{"compound": "orthorhombic Sc3TaCo4", "space_group": "Pmmm, orthorhombic", "method": "r2SCAN meta-GGA", "bare conduction-electron plasma energy E_p [eV]": 3.65, "smallest eigenvalue of the unscreened plasma frequency tensor [eV]": 2.83, "lowest bulk plasmon energy [eV]": 14.80, "absorptance averaged over the solar spectrum in the opaque limit [%]": 50, "VLT (10 nm film) [%]": 21, "width of the photon-energy range with hyperbolic dispersion [eV]": 0.00}
{"compound": "tetragonal TiPd5Sb", "space_group": "P4/mmm, tetragonal", "method": "r2SCAN meta-GGA", "imaginary part of the dielectric constant due to interband transitions at 0.5 eV": 22, "imaginary part of the dielectric constant due to interband transitions at 0.75 eV": 54, "imaginary part of the dielectric constant due to interband transitions at 1 eV": 45, "imaginary part of the dielectric constant due to interband transitions at 1.25 eV": 39, "imaginary part of the dielectric constant due to interband transitions at 1.5 eV": 44, "imaginary part of the dielectric constant due to interband transitions at 2 eV": 43}
{"compound": "tetragonal HfPt5Ge", "space_group": "P4/mmm, tetragonal", "method": "HSE06 hybrid DFT", "calculated E_gap with SO coupling [eV]": 0.00}
{"compound": "tetragonal Ta4CoZn", "space_group": "P4/mcc, tetragonal", "method": "r2SCAN meta-GGA", "bare conduction-electron plasma energy E_p [eV]": 3.30, "smallest eigenvalue of the unscreened plasma frequency tensor [eV]": 3.23, "lowest bulk plasmon energy [eV]": 19.65, "absorptance averaged over the solar spectrum in the opaque limit [%]": 42, "VLT (10 nm film) [%]": 19, "width of the photon-energy range with hyperbolic dispersion [eV]": 0.00}
{"compound": "tetragonal CaY4Cu5", "space_group": "P4/mmm, tetragonal", "method": "r2SCAN meta-GGA", "spectral position of the reflectivity minimum [nm]": 420, "R at the reflectance dip [%]": 31}
{"compound": "hexagonal Ba3Rh2WO9", "space_group": "P63/mmc, hexagonal", "method": "r2SCAN meta-GGA", "CBM effective mass [m_0]": 2.20}
{"compound": "orthorhombic Fr2MgTe2", "space_group": "Ibam, orthorhombic", "method": "r2SCAN+rVV10", "Te 5s orbital occupancy per atom": 1.9, "barycentre of the filled part of the Te 5s band referenced to the valence band edge E_v [eV]": -9.71, "Te 5p orbital occupancy per atom": 5.3, "barycentre of the filled part of the Te 5p band referenced to the valence band edge E_v [eV]": -1.01}
{"compound": "rhombohedral ordered Sr2NBr0.2Cl0.8", "space_group": "R-3m, rhombohedral", "method": "r2SCAN meta-GGA", "nearest-neighbour bond length d(Sr–N) [Å]": 2.62, "nearest-neighbour bond length d(Sr–Cl) [Å]": 3.13, "nearest-neighbour bond length d(Sr–Br) [Å]": 3.25}
{"compound": "hexagonal Nd(BF4)3", "space_group": "P63/m, hexagonal", "method": "r2SCAN shifted to the HSE06 gap", "n(0)": 1.38, "ε_inf": 1.90, "optical constant n at 589 nm": 1.38, "zero-frequency electronic birefringence Δn(0)": 0.001, "Δn(589 nm)": 0.001, "V_d": 130}
{"compound": "tetragonal MgTi2Al2", "space_group": "P4/mbm, tetragonal", "method": "r2SCAN meta-GGA", "ΔE_f [eV per atom]": -0.20}
{"compound": "Ba2Pt5B4", "space_group": "C2/m", "method": "r2SCAN meta-GGA", "imaginary part of the dielectric constant due to interband transitions at 3 eV": 12, "imaginary part of the dielectric constant due to interband transitions at 5 eV": 6.3}
{"compound": "orthorhombic RbBa2NpO5", "space_group": "Immm, orthorhombic", "method": "r2SCAN meta-GGA", "nearest-neighbour bond length d(Np–O) [Å]": 2.13, "nearest-neighbour bond length d(Ba–O) [Å]": 2.60, "nearest-neighbour bond length d(Rb–O) [Å]": 3.28}